First-principles data

Q: What does DD-PBE0 on r²SCAN geometries give for an extra Mg atom in PSG with P:Si = 1:8 (mean over cells' lowest sites) (remark: not checked against measurements; the glass is a bond-switching model)?
A: The E(+2/0) - E_VBM is 5.38 eV.

Q: What does RPBE ΔSCF on r²SCAN+rVV10 geometries give for a surface O atom (bonded to 3 Ti; accepting an H bond from N; 0.1 Å below the adsorbate-free surface's top heavy atom) beside reacted HNMe2 (turned into C2H8N (with H from the slab, with no bond to the surface)) on O/TiN(111) (1 ML in bulk-continuation N sites, 1/3 of the O present as OH) (coverage 1.08 per nm²) (remark: its lab check passed, but had no case like this; an idealized termination; other products may be lower; the hole is probably overscreened in this small cell)?
A: The binding energy of the O 1s photoemission line (zero at the Fermi level, calibrated using one measured line) is 530.25 eV.